Simulation summary

With PBE, we obtain for the (1 1 0) surface of CoNi4Al5 (P4/m) (13.7-Å-thick slab) a magnetization M of 0.02 μB per atom. With PBEsol, we obtain for the (1 1 0) surface of Fe3Co2Al (P4/mmm) (5.9-Å-thick slab) a magnetization M of 1.79 μB per atom.